crystal	case	functional	remark	net Pt GPC at 200 °C [atoms/nm²]	net Si GPC at 200 °C [atoms/nm²]	net Pt GPC at 300 °C [atoms/nm²]	net Si GPC at 300 °C [atoms/nm²]	net Pt GPC at 400 °C [atoms/nm²]	net Si GPC at 400 °C [atoms/nm²]
thermal ALD of PtSi on Si-terminated PtSi(011) (axes b < a < c) from PtF6, then SiH4	doses: 10 Pa for 2 s then 100 Pa for 10 s, with 5 s purges	a mean-field microkinetic model on rev-vdW-DF2 (worse than guessing on published processes)	this model missed its lab check; some by-products' volatility is assumed; saturation is unsure, as dense layers rebuild the surface; by-products leave only because the model's crowding weakens their binding; self-limited growth; the amount may depend on the film's assumed reach	2.3	2.3	7.6	7.6	9.6	9.5